Computed values

| Crystal | Space group | Theory | Remark | Formation energy [eV per atom] |
|---|---|---|---|---|
| ordered K$_{0.5}$Na$_{0.5}$PbBr$_3$ | R3 | r2SCAN | - | -1.50 |
| ZrPtSe$_2$Te$_2$ | P3m1 | PET-OMat-S (machine-learned potential) | doubtful: it includes the strain energy of another functional's geometry | -0.75 |
| ordered CsNa$_{0.5}$Li$_{0.5}$ZnSe$_2$ | C222 | WC | - | -1.00 |
| Sn$_2$HfSiO$_6$ | R3 | vdW-DF-cx | doubtful: it includes the strain energy of another functional's geometry | -2.38 |
| Sn2Cd2STe2Se | Pm | rVV10 | - | -0.37 |
| CdCoNiPb | F-43m | HSE06 | - | 0.10 |
| Ir$_3$Al$_5$ | P2/m | PET-MAD-S 1.6 (machine-learned potential) | - | -0.64 |
| Ca$_3$Ag$_2$Zn | Cmmm | LAK | doubtful: it includes the strain energy of another functional's geometry | -0.19 |